FeCo₅Ga₄ (P4/mmm, no. 123), (110) surface plane; r²SCAN; surface energy 1.76 J/m²
CsRbCdSiSe₄ (Pca2₁, no. 29); r²SCAN; magnetic moment 0.00 μB per atom
PdAu3Be4 (R3); r²SCAN with the coupling to phonons; Sommerfeld coefficient γ in r2SCAN 8.42 mJ/(mol K²)
SiO(SO₃) (Pnma, no. 62); HSE; theoretical least direct gap 7.09 eV
TlAgBi₂Se₄ (R-3m, no. 166), temperature: 600, bands: hse06, carriers: electrons, doping: 19; strained cells' stresses (r²SCAN+rVV10); longitudinal modulus, as AMSET was given it 76 GPa
ZnGeAs₂ (zinc germanium diarsenide) (P-4m2, no. 115); r²SCAN with spin-orbit coupling; distance between the Fermi level and the nearest Weyl or Dirac point by r2SCAN 0.08 eV; separation of the Weyl points nearest the Fermi level by r2SCAN 0.005 Å⁻¹
Pt₈AsS₁₅ (P2/m, no. 10), temperature: 300; r²SCAN; mean lattice thermal conductivity with one isotope of each element at 300 K by the Boltzmann equation in r2SCAN 48.49 W/(m K); share of the heat-carrying phonons' scattering that is by four-phonon collisions at 300 K by the Boltzmann equation in r2SCAN 7.2 %; free path beyond which half of the heat is carried at 300 K by the Boltzmann equation in r2SCAN 206.2 nm
Ga₃Al₅O₁₂ (Cm, no. 8), temperature: 300; r²SCAN; lattice thermal conductivity in its best direction at 300 K by the Boltzmann equation in r2SCAN 33.47 W/(m K); mean lattice thermal conductivity with one isotope of each element at 300 K by the Boltzmann equation in r2SCAN 22.12 W/(m K); share of the heat-carrying phonons' scattering that is by four-phonon collisions at 300 K by the Boltzmann equation in r2SCAN 2.7 %; free path beyond which half of the heat is carried at 300 K by the Boltzmann equation in r2SCAN 69.9 nm; lattice thermal conductivity along a at 300 K by the Boltzmann equation in r2SCAN 15.31 W/(m K); lattice thermal conductivity along b at 300 K by the Boltzmann equation in r2SCAN 33.47 W/(m K)